Calculated properties

rev-vdW-DF2 gives CuNiAl3 [Cmcm, no. 63] (remark: doubtful: it includes the strain energy of another functional's geometry) an alloy formation enthalpy from the I4/mmm parent compounds Ni2Al3 and Cu2Al3 of 26.60 meV atom⁻¹.